Within r2SCAN + spin-orbit coupling, fluorite-type NbH2 [Fm-3m] (r2SCAN structure) is found to have a product ρλ of resistivity and mean free path (constant mean free path) of 8.19 ×10⁻¹⁶ Ω m². Au₃Cd₅ intermetallic [I4/mcm] (r²SCAN geometry) was studied in r2SCAN meta-GGA, where its product ρλ of resistivity and mean free path (constant mean free path, along a) equals 23.5 ×10⁻¹⁶ Ω m², its product ρλ of resistivity and mean free path (constant mean free path, along c) equals 21.0 ×10⁻¹⁶ Ω m² and its product ρλ of resistivity and mean free path (constant mean free path, from the conductivity's mean over directions) equals 22.6 ×10⁻¹⁶ Ω m². Within GGA-PBEsol, YPdIn [P-62m] (r2SCAN structure) is found to have a product ρλ of resistivity and mean free path (constant mean free path, along a) of 22.3 ×10⁻¹⁶ Ω m², a product ρλ of resistivity and mean free path (constant mean free path, along c) of 9.69 ×10⁻¹⁶ Ω m² and a product ρλ of resistivity and mean free path (constant mean free path, from the conductivity's mean over directions) of 15.6 ×10⁻¹⁶ Ω m². platinum zinc arsenide (Pt₅ZnAs) [P4/mmm] (r²SCAN geometry) was studied in r2SCAN meta-GGA, where its product ρλ of resistivity and mean free path (constant mean free path, along a) equals 14.7 ×10⁻¹⁶ Ω m², its product ρλ of resistivity and mean free path (constant mean free path, along c) equals 15.0 ×10⁻¹⁶ Ω m² and its product ρλ of resistivity and mean free path (constant mean free path, from the conductivity's mean over directions) equals 14.8 ×10⁻¹⁶ Ω m². yttrium aluminum germanide (YAlGe) [Cmcm] (crystal structure from r2SCAN, cell edges a, c, b in order of increasing length) was studied in r2SCAN meta-GGA, where its product ρλ of resistivity and mean free path (constant mean free path, along a) equals 14.6 ×10⁻¹⁶ Ω m², its product ρλ of resistivity and mean free path (constant mean free path, along b) equals 30.7 ×10⁻¹⁶ Ω m², its product ρλ of resistivity and mean free path (constant mean free path, along c) equals 23.2 ×10⁻¹⁶ Ω m² and its product ρλ of resistivity and mean free path (constant mean free path, from the conductivity's mean over directions) equals 20.8 ×10⁻¹⁶ Ω m². Within HSE06 hybrid DFT, tetragonal Mo2B [I4/mcm] (r2SCAN structure) (remark: the lattice has imaginary phonons at 295 K in one or more functionals) is found to have a product ρλ of resistivity and mean free path (constant mean free path, along a) of 9.66 ×10⁻¹⁶ Ω m², a product ρλ of resistivity and mean free path (constant mean free path, along c) of 7.33 ×10⁻¹⁶ Ω m² and a product ρλ of resistivity and mean free path (constant mean free path, from the conductivity's mean over directions) of 8.74 ×10⁻¹⁶ Ω m². Within r2SCAN + spin-orbit coupling, lutetium nickel arsenide (LuNi₄As₂) [P4₂/mnm] (r²SCAN geometry) is found to have a product ρλ of resistivity and mean free path (constant mean free path, along a) of 24.7 ×10⁻¹⁶ Ω m², a product ρλ of resistivity and mean free path (constant mean free path, along c) of 11.2 ×10⁻¹⁶ Ω m² and a product ρλ of resistivity and mean free path (constant mean free path, from the conductivity's mean over directions) of 17.6 ×10⁻¹⁶ Ω m². half-Heusler MgPdSb (r²SCAN geometry) was studied in GGA-PBEsol, where its product ρλ of resistivity and mean free path (constant mean free path) equals 11.4 ×10⁻¹⁶ Ω m². Nb5Ge3 [P63/mcm] (r2SCAN structure) was studied in HSE06 hybrid DFT, where its product ρλ of resistivity and mean free path (constant mean free path, along a) equals 36.7 ×10⁻¹⁶ Ω m², its product ρλ of resistivity and mean free path (constant mean free path, along c) equals 20.7 ×10⁻¹⁶ Ω m² and its product ρλ of resistivity and mean free path (constant mean free path, from the conductivity's mean over directions) equals 29.2 ×10⁻¹⁶ Ω m². Heusler ScNi₂Ga (r²SCAN geometry) was studied in r2SCAN + spin-orbit coupling, where its product ρλ of resistivity and mean free path (constant mean free path) equals 8.76 ×10⁻¹⁶ Ω m². Within r2SCAN + spin-orbit coupling, hexagonal close-packed Sr (r²SCAN geometry) is found to have a product ρλ of resistivity and mean free path (constant mean free path, along a) of 35.7 ×10⁻¹⁶ Ω m², a product ρλ of resistivity and mean free path (constant mean free path, along c) of 19.9 ×10⁻¹⁶ Ω m² and a product ρλ of resistivity and mean free path (constant mean free path, from the conductivity's mean over directions) of 28.2 ×10⁻¹⁶ Ω m². Li2AgSn [F-43m] was studied in r2SCAN + spin-orbit coupling (remark: not checked against measurements), where its product ρλ of resistivity and mean free path (constant mean free path) equals 12.4 ×10⁻¹⁶ Ω m².